Calculations on BaNp₂O₆Sr in Cmmm with r2SCAN shifted to the HSE06 gap yield a static refractive index n(0) of 2.01, an ion-clamped dielectric constant of 4.04, an index of refraction at 589 nm of 2.06, an optical birefringence (λ → ∞) of 0.042, a birefringence at 589 nm of 0.056 and an Abbe's number of 25.
With r2SCAN, we obtain for IrO₄Rh in Cmmm an imaginary dielectric function ε_2 (interband only) at 3 eV of 7.8 and an imaginary dielectric function ε_2 (interband only) at 5 eV of 4.1.
With r2SCAN, we obtain for CuLaO₃ in Pm3̄m a lanthanum 5d occupation number per atom of 1.1, a La 5d-band center vs. VBM (occupied states) of -3.21 eV, a lanthanum 4f occupation number per atom of 0.2, a La 4f-band center vs. VBM (occupied states) of -2.29 eV, a copper 3d occupation number per atom of 8.9 and a Cu 3d-band center vs. VBM (occupied states) of -3.80 eV.
With r2SCAN, we obtain for Ba3TiIr2O9 in P63/mmc a density of electronic states at ε_F of 0.26 per eV per atom.
Calculations on CoO₂Rb in I4̄2d with r2SCAN yield an avg. spin mag. moment per Co (own + induced) of 3.44 Bohr magnetons.
Calculations on Bi₂NpRb₃S₆ in C2/m with r2SCAN+rVV10 yield a VB1–VB2 splitting in the spin channel of the VBM of 0.11 eV.
Calculations on Ra₃SrTe₄ in Cmmm with r2SCAN+rVV10 yield an energy above the hull (EAH) of 22 meV per atom, an atomisation energy per atom of 4.11 eV per atom, a crystallographic density D_x of 5.96 g/cm^3 and a formation energy with SOC of -1.979 eV per atom.
With r2SCAN, we obtain for Sc2CuZn in Fm-3m a density of electronic states at ε_F of 0.69 per eV per atom.